| crystal | symmetry | theory | τ_e at 2 eV (G₀W₀) [fs] | inelastic mean free path (IMFP) of 2 eV electrons from G₀W₀ [nm] | inelastic mean free path (IMFP) of 5 eV electrons from G₀W₀ [nm] | G0W0 quasiparticle lifetime of holes 2 eV below the Fermi level [fs] | inelastic mean free path (IMFP) of 2 eV holes from G₀W₀ [nm] |
|---|---|---|---|---|---|---|---|
| Be2 Co1 | Cmcm | G0W0 from r²SCAN | 6.9 | 4.2 | 1.4 | 2.5 | 0.5 |
| N2 Sc1 Ta1 | P6₃/mmc | G0W0 from r²SCAN | 14.6 | 6.0 | 1.1 | 18.3 | 8.6 |
| Bi4 Sc5 Te1 | I4/m | G0W0 from r²SCAN | 2.6 | 0.7 | 0.9 | 13.1 | 3.5 |
| Ge1 Pd1 Sc2 | P2₁/m | G0W0 from r²SCAN | 5.2 | 0.9 | 0.3 | 4.8 | 1.9 |